{"formula": "GaSb3STe5", "sg": "R3m", "case": "at 1 GPa", "xc": "LDA", "theoretical E_gap [eV]": 0.0}
{"formula": "hexagonal C2 Cd1 Sn1 Ti4", "sg": "P-6m2, hexagonal", "xc": "r2SCAN", "volume [Å³ per atom]": 15}
{"formula": "tetragonal Ag1 Ca1 Pd1 Si2", "sg": "I-4m2, tetragonal", "xc": "N12", "volume [Å³ per atom]": 17}
{"formula": "rhombohedral Al7 As1 N2 P4", "sg": "R3m, rhombohedral", "xc": "r2SCAN", "softest optical mode frequency at q = 0 (negative if unstable) [cm-1]": 53.70}
{"formula": "trigonal C1 Ta1 Zr1", "sg": "P31m, trigonal", "xc": "SevenNet-0 (machine-learned potential)", "remark": "without LO-TO splitting", "highest Γ-point phonon frequency [cm-1]": 555}
{"formula": "tetragonal ordered BeSn0.5Si0.5P2", "sg": "I-4, tetragonal", "xc": "r2SCAN", "harmonic mean of the directional hole effective masses [mₑ]": 0.272}
{"formula": "trigonal Ag2 In2 Mg1 Sr1", "sg": "P-3m1, trigonal", "case": "shear strain of +3% between the [1-100] and [0001] directions", "xc": "PET-MAD-S 1.6 (machine-learned potential)", "strain energy [meV atom⁻¹]": 0.898, "shear stress [GPa]": 0.381}
{"formula": "trigonal ordered Zn0.5Hg0.5Se0.25Te0.75", "sg": "P3m1, trigonal", "case": "under biaxial strain of -1.6% in the (10-10) plane", "xc": "PET-MAD-S 1.6 (machine-learned potential)", "softest optical mode frequency at q = 0 (negative if unstable) [cm-1]": 20.02}